Computed values

formula	space group	system	theory	remark	result
monoclinic HfO2	No. 14	F–Ba complex (F_O–Ba_Hf), at the O site with 3 Hf neighbors (average distance 2.08 Å), spin moment 1 μB in the -2 charge state and 0 μB in the -3 charge state	DD-r2SCAN	it has rearranged away from the named sites; one charge is never the lowest (negative U); the host also self-traps holes; such values missed their lab check	vertical emission energy if radiative (hole capture at charge -3) 5.18 eV
Si	-	B–Al complex (B_Si–Al_Si), N↑ − N↓ equivalent to 0 μB at q = 0 and 1 μB at q = -1	HISS	such values missed their lab check	vertical emission energy if radiative (electron capture at charge 0) 0.70 eV; vertical photoionization energy (hole release from charge 0) 0.72 eV
beta-Si3N4	-	vacancy–B complex (v_N–B_Si), at the N site with 3 Si neighbors (average distance 1.73 Å), spin moment 0 μB in the 0 charge state and 1 μB in the -1 charge state	HSE06	one charge is never the lowest (negative U); such energies were too low in their lab check	vertical emission energy if radiative (electron capture at charge 0) 0.16 eV; vertical photoionization energy (electron release from charge -1) 1.81 eV; vertical emission energy if radiative (hole capture at charge -1) 3.96 eV; vertical photoionization energy (hole release from charge 0) 5.61 eV